Q: What does DFT-r2SCAN give for ScHfIn6 (space group P4/mmm)?
A: The nearest neighbours (Hf–In) is 3.16 Å, the nearest neighbours (In–In) is 3.16 Å and the nearest neighbours (Sc–In) is 3.17 Å.

Task: estimate the DFT-r2SCAN result for Nd₂(C₂O₄)(HPO₃)₂·4H₂O (space group P-1).
Answer: nearest neighbours (H–O) 0.97 Å, nearest neighbours (C–O) 1.25 Å, nearest neighbours (H–P) 1.40 Å, nearest neighbours (P–O) 1.52 Å and nearest neighbours (Nd–O) 2.39 Å

Q: What does DFT-r2SCAN give for PdLaCa (space group P2₁/c)?
A: The nearest neighbours (La–Pd) is 2.93 Å and the nearest neighbours (Ca–Pd) is 3.08 Å.

Q: What does DFT-r2SCAN give for RhFe₃As₈ (space group P2/m)?
A: The nearest neighbours (Fe–As) is 2.34 Å and the nearest neighbours (Rh–As) is 2.47 Å.

Task: estimate the DFT-r2SCAN result for AlLaF₆ (space group R-3m).
Answer: nearest neighbours (Al–F) 1.80 Å and nearest neighbours (La–F) 2.58 Å

Q: What does r²SCAN+rVV10 give for C₁₄H₁₃NO₄S (space group P2₁)?
A: The nearest neighbours (H–O) is 0.99 Å, the nearest neighbours (H–N) is 1.02 Å, the nearest neighbours (C–H) is 1.08 Å, the nearest neighbours (C–O) is 1.21 Å, the nearest neighbours (C–C) is 1.39 Å and the nearest neighbours (O–S) is 1.44 Å.

Task: estimate the DFT-r2SCAN result for Al₉KO₁₄ (space group P2₁/c).
Answer: nearest neighbours (Al–O) 1.73 Å and nearest neighbours (K–O) 2.85 Å

Task: estimate the r²SCAN+rVV10 result for KGaSnS4 (space group P-1).
Answer: nearest neighbours (Ga–S) 2.25 Å, nearest neighbours (Sn–S) 2.36 Å and nearest neighbours (K–S) 3.16 Å

Task: estimate the DFT-r2SCAN result for FrSbO₅H₄ (space group P-1).
Answer: nearest neighbours (O–H) 0.97 Å, nearest neighbours (Sb–O) 1.97 Å and nearest neighbours (Fr–O) 3.10 Å

Q: What does DFT-r2SCAN give for ZnCaH₄ (space group Cmcm)?
A: The nearest neighbours (Zn–H) is 1.62 Å and the nearest neighbours (Ca–H) is 2.25 Å.

Task: estimate the DFT-r2SCAN result for Au₃MgLa₂Ge₄ (space group P-4m2).
Answer: nearest neighbours (Au–Ge) 2.53 Å, nearest neighbours (Mg–Ge) 2.69 Å and nearest neighbours (La–Ge) 3.36 Å

Task: estimate the DFT-r2SCAN result for Cs4CdGe2O7 (space group P-1).
Answer: nearest neighbours (Ge–O) 1.72 Å, nearest neighbours (Cd–O) 2.22 Å and nearest neighbours (Cs–O) 2.97 Å

Q: What does DFT-r2SCAN give for Co₂MgB₆ (space group Immm)?
A: The nearest neighbours (B–B) is 1.70 Å, the nearest neighbours (Co–B) is 2.00 Å and the nearest neighbours (Mg–B) is 2.54 Å.

Task: estimate the r²SCAN+rVV10 result for PuCuBaTe₄ (space group P2₁/m).
Answer: nearest neighbours (Cu–Te) 2.52 Å, nearest neighbours (Pu–Te) 3.11 Å and nearest neighbours (Ba–Te) 3.42 Å

Q: What does r²SCAN+rVV10 give for MgLaTe₂ (space group Amm2)?
A: The nearest neighbours (Mg–Te) is 2.76 Å and the nearest neighbours (La–Te) is 3.20 Å.

Q: What does r²SCAN+rVV10 give for C₄H₈Cl₄N₃O₂P₃ (space group Cc)?
A: The nearest neighbours (C–H) is 1.09 Å, the nearest neighbours (C–O) is 1.46 Å, the nearest neighbours (P–N) is 1.57 Å, the nearest neighbours (P–O) is 1.57 Å and the nearest neighbours (P–Cl) is 2.01 Å.

Task: estimate the DFT-r2SCAN result for OsDyB₂ (space group Pnma).
Answer: nearest neighbours (B–B) 1.78 Å, nearest neighbours (Os–B) 2.23 Å and nearest neighbours (Dy–B) 2.61 Å

Task: estimate the DFT-r2SCAN result for MoZnBa₂N₄ (space group Pmmn).
Answer: nearest neighbours (Mo–N) 1.84 Å, nearest neighbours (Zn–N) 2.04 Å and nearest neighbours (Ba–N) 2.70 Å

Task: estimate the DFT-r2SCAN result for Al₄Pd₂Ir (space group Cmmm).
Answer: nearest neighbours (Ir–Al) 2.58 Å and nearest neighbours (Pd–Al) 2.58 Å

Task: estimate the DFT-r2SCAN result for Cu₄BaSi₂ (space group Cmmm).
Answer: nearest neighbours (Cu–Si) 2.33 Å and nearest neighbours (Ba–Si) 3.46 Å

Task: estimate the DFT-r2SCAN result for TiHfAs₂ (space group P-3m1).
Answer: nearest neighbours (Ti–As) 2.55 Å and nearest neighbours (Hf–As) 2.65 Å

Q: What does DFT-r2SCAN give for Ga₂Zr (space group Cmmm)?
A: The nearest neighbours (Ga–Ga) is 2.71 Å and the nearest neighbours (Zr–Ga) is 2.77 Å.

Q: What does r²SCAN+rVV10 give for Bi₂AgYS₅ (space group Cmc2₁)?
A: The nearest neighbours (Ag–S) is 2.43 Å, the nearest neighbours (Bi–S) is 2.57 Å and the nearest neighbours (Y–S) is 2.69 Å.

Q: What does DFT-r2SCAN give for AuYSe₂ (space group Ima2)?
A: The nearest neighbours (Au–Se) is 2.50 Å and the nearest neighbours (Y–Se) is 2.81 Å.

Q: What does DFT-r2SCAN give for In₅Pt₂Ti₄ (space group P2/m)?
A: The nearest neighbours (Ti–Pt) is 2.66 Å, the nearest neighbours (Pt–In) is 2.81 Å and the nearest neighbours (Ti–In) is 2.95 Å.

Task: estimate the DFT-r2SCAN result for AgPd₅Ge (space group P4/mmm).
Answer: nearest neighbours (Pd–Ge) 2.48 Å, nearest neighbours (Pd–Ag) 2.83 Å and nearest neighbours (Pd–Pd) 2.83 Å

Q: What does DFT-r2SCAN give for magnesium metastannate (MgSnO₃) (space group Pnma)?
A: The nearest neighbours (Mg–O) is 2.04 Å and the nearest neighbours (Sn–O) is 2.04 Å.

Task: estimate the r²SCAN+U result for Ti₂CeNaO₆ (space group Pmn2₁).
Answer: nearest neighbours (Ti–O) 1.93 Å, nearest neighbours (Na–O) 2.38 Å and nearest neighbours (Ce–O) 2.39 Å

Task: estimate the DFT-r2SCAN result for ZnCdLi₂F₆ (space group R3).
Answer: nearest neighbours (Li–F) 1.91 Å, nearest neighbours (Zn–F) 2.00 Å and nearest neighbours (Cd–F) 2.18 Å

Q: What does r²SCAN+rVV10 give for USbSe₄ (space group C2/m)?
A: The nearest neighbours (U–Se) is 2.72 Å and the nearest neighbours (Sb–Se) is 2.85 Å.

Q: What does DFT-r2SCAN give for W2Fe3Al2 (space group R3m)?
A: The nearest neighbours (W–Fe) is 2.42 Å and the nearest neighbours (Fe–Al) is 2.43 Å.

Task: estimate the DFT-r2SCAN result for BaB4O7 (space group Pmn21).
Answer: nearest neighbours (B–O) 1.41 Å and nearest neighbours (Ba–O) 2.66 Å